{"formula": "decomposition of surface-bound CH₃O to surface-bound HCHO and hydrogen adatom on Ru(101̄1)", "xc": "optB88-vdW//rev-vdW-DF2", "remark": "the same calculation in rev-vdW-DF2 missed its lab check", "activation energy (E_a) relative to the adsorbed reactant state [eV]": 0.81}
{"formula": "the reaction SiF4* → SiF3* + F* on Ni/Si-terminated NiSi(010) (axes b < a < c)", "xc": "rev-vdW-DF2", "remark": "this method missed its lab check", "activation energy (E_a) relative to the adsorbed reactant state [eV]": 0.71, "TS energy vs. gas-phase reactant [eV]": 0.51}